| crystal | case | method | remark | transition level above valence band of Ge (0/-1) [eV] |
|---|---|---|---|---|
| Al in the Ge dangling-bond site backed by two Ge and one O, near the interface between GeO₂ and Ge(001) | in the germanium, 0.8 Å away from interface 1 | DFT-r2SCAN | one site in one model; one charge is only metastable; the defect moves or rebonds away from this site; a nearby site is lower; a lower state of another sort isn't counted; the same calculation in HSE06 missed its lab check | 0.34 |